{"formula": "D03-ordered Fe3Al", "case": "+3.6% biaxial strain in the (111) plane, other dimensions held", "xc": "HSE06", "DOS near E_F (about ±0.2 eV) [states/eV per atom]": 0.350, "spin polarization P close to the Fermi level [%]": -30.61, "largest atomic spin magnetic moment [μ_B]": 3.059, "strain energy [meV atom⁻¹]": 14.59, "mean in-plane stress (negative in compression) [GPa]": 6.889, "lab value": "unstrained Fe3Al (D03, Fm-3m): ordered moment = 2.14 μB (for Fe, the other Fe site, not Fe1)"}
{"formula": "LaNi2Mg intermetallic", "sg": "#166", "xc": "SevenNet-l3i5 (machine-learned potential)", "V/N [Å³ per atom]": 19.6}
{"formula": "Ca2SrTi2O7", "sg": "I4/mmm", "xc": "BEEF-vdW", "V/N [Å³ per atom]": 12.7}
{"formula": "Ba2CaRuO6 (barium calcium ruthenium oxide)", "sg": "#87", "xc": "HSE12s", "remark": "not the ground state", "largest atomic spin magnetic moment [μ_B]": 1.469}
{"formula": "HfZrSnC (hafnium zirconium tin carbide)", "sg": "#186", "xc": "PBEsol", "softest optical mode frequency at q = 0 (negative if unstable) [cm^-1]": 58.96, "phonon-limited in-plane resistivity ρ_ab at room temperature [micro-ohm cm]": 14.18, "c-axis ρ_e-ph at room temperature [micro-ohm cm]": 25.34, "electron-phonon coupling parameter": 0.374, "electronic mean free path ℓ at room temperature [nm]": 9.688}
{"formula": "LaNiAs (lanthanum nickel arsenide)", "sg": "#194", "xc": "OFR2", "E_f [eV/atom]": -1.16}
{"formula": "CdZn2Se3 (cadmium zinc selenide)", "sg": "#44", "case": "at 1 GPa", "xc": "HISS", "calculated VBM–CBM gap [eV]": 2.45}
{"formula": "Y2AlInI8 (yttrium aluminum indium iodide)", "sg": "#2", "xc": "HSE06", "calculated VBM–CBM gap [eV]": 1.47}